FrCoF3 in P6_3/mmc, Fe replacing Co, 1 in 6
functional: HSE06
computed energy gap between occupied and unoccupied states: 2.206 eV
net magnetic moment of the simulation cell (spin only): 19 Bohr magnetons
largest local magnetic moment (spin contribution): 3.685 Bohr magnetons